With DFT-PBE, we obtain for Sr2AuGaO4 in P4/mmm (on the lattice of Ca2AuGaO4) a density of states within about 0.2 eV of the Fermi level of 0.145 states/eV per atom.
Calculations on TiMoHfN3 in No. 44 with DFT-PBE yield a density of states within about 0.2 eV of the Fermi level of 0.402 states/eV per atom.
With DFT-PBE, we obtain for Zn3BeS4 in No. 156 a volume of 19 Å³ per atom.
With DFT-PBE, we obtain for HfZrO4 in No. 166 a volume of 11 Å³ per atom.